DFT results

When a-Zr₀.₆Y₀.₄O₁.₈/4H-SiC is calculated with r2SCAN with hybrid band edges (remark: a learned potential made the glass), the hole barrier is 2.19 eV.
When BiPb on amorphous SiO2 is calculated with r2SCAN with HSE06 band edges (remark: a learned potential made the glass; doubtful), the hole barrier is 5.29 eV.
When Fm-3m TiN(100) on Fm-3m PbS(100) is calculated with r2SCAN+rVV10 with HSE06 band edges (remark: this method failed a lab check: a barrier's change between two metals on one substrate), the hole barrier is 1.16 eV.
We ran r2SCAN with HSE06 band edges on Nb3Mg on amorphous SiO2 (remark: a learned potential made the glass; doubtful) and found that its hole barrier is 5.91 eV.